DFT results

PBE predicts that Ge1 Sn1 in F-43m (remark: doubtful) has a N(E) within ~0.4 eV of EF of 0.079 states/eV per atom.